DFT results

Crystal, Space group, Case, Theory, Minimum F-Mo distance [angstrom], Minimum F-N distance [angstrom], F offset from the closest perfect-lattice N position (a vacancy) [angstrom]
MoN, Pnma, "F trapped at a vacancy of N, F next to 6 Mo and 2 N", DFT (r2SCAN), 2.19, 2.77, 0.29